Crystal, Space group, Case, Method, Remark, Result
InCd₂AgS₄, #8, -, perturbation theory (r2SCAN), -, clamped-ion permittivity ε_∞ used for AMSET transport calculations 6.1
Pd₃Te₂Se₆, #148, -, "r2SCAN, from the optical spectrum", -, ħω_p (Drude) 3.02 eV
ordered Hg₀.₂₅Cd₀.₇₅Se, #215, -, r2SCAN+rVV10, -, "r2SCAN-BTE κ_l ∥ a at 300 K 1.19 W m⁻¹ K⁻¹; lattice thermal cond. κ_latt ∥ b (T = 300 K, r2SCAN, Boltzmann eq.) 1.19 W m⁻¹ K⁻¹; lattice thermal conductivity κ_L in the c direction at 300 K from the phonon BTE with the r2SCAN functional 1.19 W m⁻¹ K⁻¹; r2SCAN BTE mean free path Λ_50 at 50% thermal conductivity accumulation at 300 K 8.0 nm; isotope-pure κ_ph at T = 300 K, averaged over directions (BTE, r2SCAN) 1.19 W m⁻¹ K⁻¹; fractional four-phonon contribution to the inverse lifetime of heat-carrying phonons at 300 K from Boltzmann transport theory at the r2SCAN level 44.9 %"
antiperovskite Ca₃SbN, -, -, r2SCAN+rVV10, -, net magnetization 0.00 μ_B/atom
Ce5Hf2O12, C2/m, (10-1) surface, DFT (r2SCAN), -, surface energy 1.04 J m-2
FeCoB2, Pmc21, -, DFT (r2SCAN), the magnetic order is undecided, net magnetization 0.00 μ_B/atom
wurtzite-stannite CdLi₂GeS₄, -, -, "r2SCAN+rVV10, without spin-orbit coupling, over all directions", -, electron band mass 0.30 m_0
RuCaO₄, #2, -, DFT (r2SCAN), -, elastic shear modulus 40 GPa; elastic modulus (E) 104 GPa
Ti3GeN2, P63/mmc, (10-11) surface, DFT (r2SCAN), -, surface energy 1.74 J m-2
LiPt7, Fm-3m, -, DFT (r2SCAN), -, E_f -0.27 eV atom⁻¹
KZrF5, P21/c, -, PBE0, -, theoretical smallest direct gap 9.11 eV; theoretical band gap in the presence of spin-orbit coupling 9.11 eV; calculated density 3.17 g/cm^3; signed distance to the hull of all other phases (positive above) 14 meV atom⁻¹
rhombohedral AlBiO₃, #161, -, DD-r2SCANH with spin-orbit coupling, -, theoretical E_g 4.27 eV